Calculated properties

crystal & symmetry & method & mixing enthalpy with respect to P$\bar{3}$m1 Rh$_{2}$Ga$_{2}$Ge and P$\bar{3}$m1 Rh$_{2}$Al$_{2}$Ge [meV atom⁻¹] \\
\hline
Rh$_{2}$AlGaGe & Cm & PET-OMat-S (machine-learned potential) & -1.943 \\